Simulation summary

W5CrIr6 (Immm) was studied in r2SCAN meta-GGA, where its formation energy equals -0.26 eV/atom.
Within HSE06 hybrid DFT, KAg3F4 (Pm-3n) is found to have a computed least direct gap of 1.96 eV and a computed band gap with spin-orbit coupling of 1.92 eV.
Within r2SCAN+U, Fe2PaO4 (C2/m) is found to have a magnetisation of 0.83 T and a spin polarisation at Fermi level of -60 %.
Within r2SCAN meta-GGA, PuGa2 (P6/mmm) is found to have a mean interband ε2 from 800 to 2500 nm of 21.